First-principles data

1. CsNa2RhCl6 [R-3, No. 148], 4 GPa: GGA-PBEsol lowest optical phonon at the zone centre (negative if imaginary) 54.81 cm⁻¹, mean electronic relative permittivity 3.356, long-wavelength refractive index (mean over directions) 1.832, birefringence (extraordinary less ordinary index) -0.070